Q: What does ωB97M-V//ωB97X-D3(BJ) give for the gas-phase dissociation Cu(nacnac)(CO) → Cu(nacnac) + CO (nacnac: N,N'-dimethyl-2,4-pentanediiminato) (remark: not checked against measurements)?
A: The bond dissociation energy D_0 is 1.21 eV.

Q: What does ωB97M-V//ωB97X-D3(BJ) give for the gas-phase reaction e + TeO2Br → TeOBr + O⁺ + 2e (remark: not checked against measurements)?
A: The 0 K thermochemical threshold energy is 16.07 eV.

Q: What does LDA + Kubo-Greenwood on PBEsol geometries give for randomly placed Co vacancies in CoSi2 (Fm-3m) (2.9 per 100 lattice sites, or 9% of the Co sites, atoms at rest, averaged over directions) (remark: not checked against measurements)?
A: The electrical resistivity in the T → 0 limit is 25.3 micro-ohm cm and the ρ_res/c (c = defect concentration) is 8.7 μΩ cm per % of sites.

Q: What does ωB97M-V/SMD//B3LYP-D4 give for the wet-etch step in which aqueous HF2⁻ breaks the Ge-Si bond of Ge(OSiH3)2(SiH3)-SiH3 (cluster model for SiGe with native oxide on top) (microsolvated by 3 extra waters, 1 mol/L etchant, associative route) (remark: this method missed its lab check; no saddle was found, so a constrained structure stands in for it)?
A: The Gibbs free energy of the first transition state (Ge-F bond formation) relative to the separated reactants at 25 °C is 43.5 kJ mol⁻¹, the Gibbs free energy change ΔG on going from the separated reactants to the second TS (Ge–Si scission) at 25 °C is 141.9 kJ mol⁻¹ and the ΔG of TS3 vs. separated reactants (Ge-F bond forming, 2 H transfers, 25 °C) is 137.3 kJ mol⁻¹.

Task: estimate the RPBE + transition-state theory with r²SCAN vibrations result for the Al-site vacancy at the Al/Au-terminated (10-1) facet of AuAl (P21/m) (ideally truncated crystal, lowest-energy surface termination, cell angle beta of 92 degrees) (remark: the same calculation in r2SCAN missed its lab check on pure metals' adatoms; a lower path may exist; a lower form of the defect may exist; may depend on the cell's size; this ideal face wouldn't be stable in equilibrium).
Answer: base-10 logarithm of the defect diffusion coefficient (cm²/s) parallel to [010] at 300 °C -5.4, decimal logarithm of the thickness-weighted surface mass diffusivity δD in cm³/s at 100 °C, [010] direction, in the stoichiometric crystal -21.9, decimal logarithm of the thickness-weighted surface mass diffusivity δD in cm³/s at 300 °C, [010] direction, in the stoichiometric crystal -17.6 and decimal logarithm of the thickness-weighted surface mass diffusivity δD in cm³/s at 400 °C, [010] direction, in the stoichiometric crystal -16.4

Task: estimate the r²SCAN+rVV10 result for In-substituted wurtzite Al0.67Sc0.33N (2.08% cation-site substitution) (0 GPa, Al31Sc16InN48 quasirandom supercell, single configuration) (remark: this method missed its lab check).
Answer: kt^2 20.7 %

Task: estimate the PBE0-D3(BJ)//ωB97X-D3(BJ) result for the gas-phase ion-pair formation e⁻ + W(NMe2) → W⁺ + NMe2⁻ + e⁻ (remark: not checked against measurements).
Answer: 0 K thermochemical threshold energy 10.55 eV

Q: What does ωB97X-D3(BJ) give for gaseous BCl2(dmae)⁺ (doublet, cation of: dichloro(2-dimethylaminoethoxy)borane)?
A: The net Hirshfeld charge on the B atom is 0.15 e, the least positive chlorine partial atomic charge (Hirshfeld) is -0.04 e, the max. Hirshfeld charge on one Cl atom is 0.09 e, the Hirshfeld charge on the 2-dimethylaminoethoxo ligand is 0.80 e, the Hirshfeld Nα − Nβ for the B atom is 0.01 and the lowest Hirshfeld atomic spin density among the Cl atoms is 0.01.

Q: What does B3LYP-D4/C-PCM give for H3O⁺-assisted Si–N bond scission by HF in water at a corner Si(OH)-NH unit of the silicon nitride cage cluster Si4(NH)6 with its remaining corners capped by H (3 extra explicit H2O, [preassociated etchant] = 1 M, direct route, no adduct) (remark: this method missed its lab check; ωB97M-V's Si-N barriers are far below those from measured etch rates)?
A: The increase in Gibbs energy at 25 °C across the pair of points setting the barrier in ωB97M-V is 20.7 kJ mol⁻¹.

Task: estimate the HSE06 on r²SCAN geometries result for an In atom (neighbours O at 2.08, 2.12, 2.12 and 2.18 Å; nearest metal Zn at 2.81 Å; 1.96 Å from the defect) with the most spin in its sphere at an O vacancy (charge +1; the missing O was bonded to 3 In and 1 Zn; nearest metals In at 2.0 Å, Zn at 2.0 Å, In at 2.4 Å, In at 2.8 Å and Zn at 3.7 Å) in amorphous 1:1:2 indium-gallium-zinc oxide (remark: a learned potential made the glass; this form is never the stable one in HSE06).
Answer: local s spin magnetization inside the PAW sphere 0.089 electrons, spin-up minus spin-down p occupancy of the atom's PAW sphere 0.055 electrons and spin-up minus spin-down d occupation in the atom's PAW sphere 0.010 electrons

Task: estimate the r²SCAN+rVV10 result for initially bare RuAl(110), after adsorbing 12.0 Br per nm² (1.00 nm² cell) (remark: a rebuilt layer, which a real surface needn't reach; from a provisional projection; r2SCAN+rVV10's magnetism here may be an artefact).
Answer: back-bond strength as mean ICOHP before modification, Ru–Al bonds that stay intact at surface Ru bonding to 2 added Br -1.93 eV and mean ICOHP per intact Ru–Al back bond in the modified surface, surface Ru carrying 2 added Br -1.76 eV

Q: What does rev-vdW-DF2 give for the reaction SiH3F* → SiH3* + F* on Ru/Si-terminated CsCl-type RuSi(110) (remark: this method missed its lab check; it probably has a faster way to split)?
A: The forward activation barrier from the adsorbed reactant is 1.03 eV and the apparent activation energy relative to the gas-phase reactant is -0.64 eV.

Q: What does RPBE//r²SCAN+rVV10 give for the reaction HF(g) → F(surface) + 1/2 H2(g) on initially bare GaN(10-10), after adsorbing 6.1 F per nm² (0.99 nm² cell) (remark: not checked against measurements; a rebuilt layer, which a real surface needn't reach)?
A: The mean energy of reaction for building up this coverage from zero is -0.22 eV.

Q: What does r²SCAN ΔSCF give for a hydroxyl's O at an O vacancy holding two H (charge +2) in amorphous InGaZnO4 (remark: a learned potential made the glass; without the cell's charged background, about 0.2 eV higher per unit of positive charge; some sites aren't minima in HSE06; some sites include a lasting rearrangement of the glass)?
A: The O 1s BE shift vs. the defect-free film's O mean (average of 15 sites) is 1.43 eV, the XPS binding-energy shift of O 1s from the oxygen average in the defect-free film (lowest value among 15 sites) is 0.47 eV, the shift in O 1s core-electron binding energy (ΔCEBE) from the O average of the film without defects, maximum of 15 sites is 2.00 eV, the ΔBE(O 1s) vs. the defect-free film's O mean, avg. of the 4 sites bonded to 1 In + 1 Ga is 1.26 eV and the mean O 1s core-level binding-energy shift over the 3 sites bonded to 1 In, 1 Ga and 1 Zn (relative to the O mean in the defect-free film) is 1.62 eV.

Task: estimate the r²SCAN+rVV10 result for monoclinic Hf0.5Zr0.5O2, space group P21/c, with Sc on 6.25% and Ta on 6.25% of cation sites (0 GPa, Hf14Zr14Sc2Ta2O64 quasirandom supercell, single configuration).
Answer: average AIM (Bader) charge of Sc 2.13 e, average AIM (Bader) charge of Hf 2.72 e, average AIM (Bader) charge of Zr 2.68 e, average AIM (Bader) charge of Ta 3.04 e and average AIM (Bader) charge of O -1.34 e

Task: estimate the transition-state theory on optB88-vdW//r²SCAN+rVV10 result for the reaction CF3COOH → C2O2F3* + H* on amorphous Al2O3 with 7.2×10¹⁴ OH/cm² (1.11 nm² surface unit cell, gas-phase pressure of 10 Pa) (remark: r2SCAN+rVV10 missed its lab check on sticking probabilities; no saddle was found; one patch of a glass that a learned potential made; the slab has a lower form).
Answer: lg(rf / s⁻¹) per site, reverse reaction excluded, T = 250 °C 4.3

Q: What does rev-vdW-DF2 give for Ni(CH3N(CH3)CH2C(CH3)O)/NiSi(111) (Ni/Si-terminated)?
A: The Bader net charge Q_ads is -1.54 e, the ΔΦ upon adsorption (1 adsorbate per 1.16 nm²) is -0.99 eV and the ω_max of the adsorbate (harmonic) is 3087 1/cm.

Task: estimate the harmonic transition-state theory on RPBE//rev-vdW-DF2 result for the bond scission of adsorbed SiH3F that gives SiH2F* and H* on iridium (211) (remark: it probably has a faster way to split; no saddle was found on the path).
Answer: log10 of the reaction probability per incident gas molecule at 300 °C -3.8

Task: estimate the rev-vdW-DF2 result for atomic N adsorbed on Al-terminated γ-TiAl(110) (A = 1.37 nm²).
Answer: work function at a coverage of 0.7 per nm² 4.24 eV, Bader net charge per adsorbed species (mean) at 0.7/nm² -2.01 e, work function at a coverage of 2.2 per nm² 4.15 eV and Bader net charge per adsorbed species (mean) at 2.2/nm² -2.02 e

Task: estimate the r²SCAN-D4//ωB97X-D3(BJ) result for the unimolecular gas-phase decomposition of Mo(NH3) to Mo + NH3 (remark: not checked against measurements; a ground state's spin is unsure).
Answer: bond dissociation energy D_0 0.22 eV

Task: estimate the hybrid DFT (HSE06) result for the carbon-gallium pair (C_O–Ga_Si) in alpha-quartz SiO2 (No. 154) (charge 0, spin 1/2, about C1 symmetry, nucleus: Ga with 2 O at 1.75 to 1.77 Å and 1 C at 1.89 Å, part of the defect, 1.89 Å from the atom with the most spin).
Answer: ⁶⁹Ga nuclear quadrupole coupling eQV_zz/h 115 MHz, nuclear quadrupole coupling asymmetry η 0.22, Voronoi spin population of the atom 0.007 electrons, integrated s spin density inside the atomic PAW sphere -0.012 electrons, site-projected net spin of p character (PAW sphere) -0.004 electrons and atomic d spin population ρd (PAW sphere) 0.015 electrons

Task: estimate the DD-PBE0 on HSE06 geometries result for the magnesium-vacancy pair (Mg_In–V_In) in bixbyite In2O3 (No. 206) (charge 0, spin 1, on the In site with 6 O at a mean 2.18 Å and the In site with 6 O at a mean 2.19 Å, about C1 symmetry, nucleus: O with 1 O at 1.21 Å, 1.21 Å from the atom with the most spin).
Answer: ¹⁷O Fermi contact term -38.9 MHz, uniaxial hyperfine constant b of the oxygen-17 nucleus (A∥ = a + 2b) 44.4 MHz, ¹⁷O quadrupole coupling constant -9.07 MHz and Voronoi spin population of the atom 0.946 electrons

Q: What does DFT (r2SCAN) give for C on O's site next to F on O's site in monoclinic HfO2 (P21/c) (charge +2, at a 3-fold site of O, C1 symmetry, local vibrational mode: the only one, mainly a stretch of O-C)?
A: The fractional contribution of the defect's carbon atom to the kinetic energy of the mode is 0.70 and the fractional contribution to the kinetic energy of the mode from one oxygen atom located 1.46 Å from the defect carbon is 0.26.

Task: estimate the PBE0-D3(BJ)/SMD//B3LYP-D4 with 12 explicit outer waters result for the solution equilibrium H2CO3 ⇄ HCO3⁻ + H⁺ (solvent: water) (ligand, in any protonation state: carbonate) (remark: the method's mean absolute error on like measurements is 1.6 log units).
Answer: pK_a at 25 °C 3.0

Task: estimate the harmonic transition-state theory on optB88-vdW//rev-vdW-DF2 result for the surface reaction SiI3* → SiI2* + I* on the Si-terminated IrSi(011) surface (axes b < a < c) (remark: the same calculation in rev-vdW-DF2 missed its lab check on barriers; the saddle has no imaginary mode on a rigid slab).
Answer: lg(k_fwd/s⁻¹) at 200 °C 12.3, lg(k_fwd/s⁻¹) at 300 °C 12.3, lg(k_fwd/s⁻¹) at 400 °C 12.3 and log10 of the reverse rate coefficient in s⁻¹ per surface site at 300 °C, for unit coverages of the reacting species 6.0

Q: What does transition-state theory on r²SCAN+rVV10 give for a single Ni adatom at a close-packed step on vicinal Mo(110) (remark: this method missed its lab check on barriers; the slab's magnetism may be an artefact)?
A: The rate constant k(25 °C) per path for descent of the step by hopping is 0.0082 s⁻¹, the rate constant k(100 °C) per path for descent of the step by hopping is 6.3 s⁻¹, the rate constant k(250 °C) per path for descent of the step by hopping is 12000 s⁻¹ and the rate constant k(400 °C) per path for descent of the step by hopping is 810000 s⁻¹.

Task: estimate the RPBE result for Co at the Σ27 (115)[1-10] symmetric tilt grain boundary in fcc Cu (number of solute atoms per unit GB area = 1.0 nm⁻²) (remark: the same calculation in r2SCAN missed its lab check; may depend on the cell's size; the solute's site lies off the boundary plane).
Answer: most negative segregation energy among the sites, from the most stable site in bulk Cu (negative = attractive) 0.06 eV

Q: What does LC-ωPBE-D3(BJ)/SMD//B3LYP-D4 give for the aqueous oxidation of the Ge-Ge bond of Ge(GeH3)2(OH)-GeH3 (a cluster model of germanium) by H2O2 (3 further explicit waters, etchant at 1 mol/L, one-step oxidation) (remark: this method missed its lab check)?
A: The reactant-complex free energy at 25 °C, referenced to the free reactants is 22.9 kJ mol⁻¹, the Gibbs energy of the transition state relative to the separated reactants (2 Ge-O bonds form, Ge-Ge breaks, O-O breaks and 2 H transfers, 25 °C) is 189.4 kJ/mol and the ΔG(separated reactants → product complex) at 25 °C is -348.7 kJ mol⁻¹.

Q: What does HSE06 on r²SCAN+rVV10 geometries give for ZrO2:Pb (9.38 cat%) in the monoclinic P21/c phase with compensating V_O on 4.69% of sites (0 GPa, Zr29Pb3O61 quasirandom supercell, single configuration) (remark: not checked against measurements)?
A: The HOMO energy relative to the polar Pca2_1 phase, anion-aligned is 0.11 eV and the CBO with respect to the polar Pca21 phase, aligned at the anions is 0.05 eV.

Task: estimate the r²SCAN on r²SCAN+rVV10 geometries result for a Br atom (bonded to 3 Ru of the surface; one of 2 alike) of reacted Br2 (split into 2 × Br (on Ru)) on Ru(0001) with a quarter monolayer of atomic oxygen adsorbed at hcp hollows in a (2×2) arrangement (surface coverage 0.99 nm⁻²) (remark: other products may be lower).
Answer: Br Bader charge (ground state) -0.30 e, Bader charge on Br in the core-hole state, including the charge of the hole 0.07 e, number of electrons gained by the adsorbate on core-hole formation from Bader analysis, which overestimates the charge transfer 0.66 and difference between the highest and lowest initial-state Br 3d5/2 shifts of like atoms 0.20 eV

Task: estimate the rev-vdW-DF2//r²SCAN+rVV10 result for the reaction SiHCl3 → SiHCl2* + Cl* on bare (100)-oriented Si0.5Ge0.5 surface reconstructed into a p(2×2) pattern of tilted dimers (supercell area of 1.22 nm²) (remark: not checked against measurements; one random arrangement of the alloy).
Answer: reaction energy before product desorption, relative to the separated reactants -1.82 eV

Task: estimate the scalar-relativistic Hartree-Fock result for an isolated neutral Sr–Pd atom pair (lowest state found, impact parameter b = 0, vs. Ecm) (remark: not checked against measurements).
Answer: classical turning point at 1000 eV 0.672 Å and classical turning point at 3000 eV 0.4751 Å